Within r2SCAN+U, MoGaBa2O6 [I4/mmm] is found to have a net magnetic moment of 0.00 μB/atom.
Within r2SCAN meta-GGA, Ni4AuS8 [F-43m] is found to have a net magnetic moment of 0.00 μB/atom.
Within r2SCAN meta-GGA, AlGa2Mn3 [Cmmm] is found to have a net magnetic moment of 0.00 μB/atom.
Al3ZnSc2 [R-3m] was studied in r2SCAN meta-GGA, where its net magnetic moment equals 0.07 μB/atom.